First-principles data

* CuCo₃ (P-6m2, no. 187): EAM (force field) C44 57.18 GPa
* ordered ZnS₀.₈Te₀.₂ (I-4m2, no. 119): PET-OMat-S (machine-learned potential) C44 37.96 GPa, Poisson's ratio νH in the Hill approximation 0.296, longitudinal wave velocity of the polycrystalline aggregate 4.772 km/s, speed of sound (shear waves, polycrystal) 2.567 km/s, Debye characteristic temperature from elastic data 304.9 K
* Al₂In₃Sc₂N₇ (R3m, no. 160): PET-OMAD-S+D3(BJ) (machine-learned potential) C44 111.3 GPa, Poisson's ratio νH in the Hill approximation 0.257
* WGeSi (P4/mmm, no. 123): MACE-MPA-0 (machine-learned potential) C44 135.7 GPa
* AlGaNP (P3m1, no. 156): PBEsol (remark: doubtful) C44 48.94 GPa, Poisson's ratio νH in the Hill approximation 0.288, calculated Vickers hardness (empirical relation) 8.236 GPa, longitudinal wave velocity of the polycrystalline aggregate 6.925 km/s, speed of sound (shear waves, polycrystal) 3.780 km/s, Debye characteristic temperature from elastic data 504.4 K
* ordered In₀.₅Al₁.₅O₃ (R3, no. 146): SevenNet-l3i5 (machine-learned potential) C44 94.50 GPa
* SnZr₂GeO₈ (I-42m, no. 121): MACE-MPA-0+D3(BJ) (machine-learned potential) C44 47.62 GPa, highest Γ-point phonon frequency of the simulation cell 712.9 cm⁻¹, Poisson's ratio νH in the Hill approximation 0.347, longitudinal wave velocity of the polycrystalline aggregate 7.083 km/s, speed of sound (shear waves, polycrystal) 3.427 km/s, Debye characteristic temperature from elastic data 514.2 K
* In₂AlY₃N₆ (P3m1, no. 156): SevenNet-0 (machine-learned potential) C44 34.80 GPa, highest Γ-point phonon frequency of the simulation cell 681.1 cm⁻¹, YAlN₂–YInN₂ mixing energy (P3m1 endmembers as reference) 10.81 meV per atom